Simulation summary

PBEsol gives Ag2Cu2Zn (space group I4/mmm) (in the Pd2Ag2Zn lattice) a density of electronic states g(E) within roughly 0.2 eV on either side of the Fermi level of 0.296 states/eV per atom.
r2SCAN+rVV10 gives AuCo2MnN (space group P4/mmm) (in the MnCo2CuN lattice) a density of electronic states g(E) within roughly 0.2 eV on either side of the Fermi level of 0.480 states/eV per atom, a spin polarisation of the electronic states near the Fermi level of -52.69 % and a highest spin moment of any atom of 3.210 Bohr magnetons.
OFR2 gives GeLaZr (space group P4/nmm) a density of electronic states g(E) within roughly 0.2 eV on either side of the Fermi level of 1.358 states/eV per atom.
HSE06 predicts that Co2RuSi2 (space group I4/mmm) (+1% (001) biaxial strain) has a density of electronic states g(E) within roughly 0.2 eV on either side of the Fermi level of 0.558 states/eV per atom, a strain energy of 1.914 meV/atom and an average in-plane stress (tensile positive) of 2.503 GPa.
LDA gives W (space group Pm-3n) (remark: doubtful) a density of electronic states g(E) within roughly 0.2 eV on either side of the Fermi level of 0.313 states/eV per atom.
LDA predicts that gamma-CMo (+1% (0001) biaxial strain) has a density of electronic states g(E) within roughly 0.2 eV on either side of the Fermi level of 0.210 states/eV per atom, an average vF of 5.809 10⁵ m/s, a strain energy of 5.151 meV/atom and an average in-plane stress (tensile positive) of 8.050 GPa.
HSE06 gives GeHf2 (space group I4/mcm) a density of electronic states g(E) within roughly 0.2 eV on either side of the Fermi level of 0.344 states/eV per atom.
HSE06 predicts that Ge4Ni2VZr (space group P4mm) (in the ZrTiNi2Ge4 lattice) has a density of electronic states g(E) within roughly 0.2 eV on either side of the Fermi level of 0.331 states/eV per atom, a spin polarisation of the electronic states near the Fermi level of 18.96 % and a highest spin moment of any atom of 1.933 Bohr magnetons.